DFT results

HBr adsorbed on bare IrO2(110), coverage 0.83 per nm², reacted: split into Br (on Ir) and H (on O), 1 Br-H bond opened / r2SCAN+rVV10 (remark: the thin slab distorts) / Σq_Bader over the original adsorbate atoms: 0.24 e / adsorbate-induced work function change: 0.06 eV
HBr on unpassivated NiO(100), coverage 0.73 per nm², reacted: split into Br (on Ni) and H (on O), 1 Br-H bond opened / r2SCAN+rVV10 (remark: no Hubbard U) / Σq_Bader over the original adsorbate atoms: -0.05 e / change in vacuum level on adsorption: 0.81 eV / magnitude of the net Hirshfeld spin moment on the adsorbate: 0.07 μB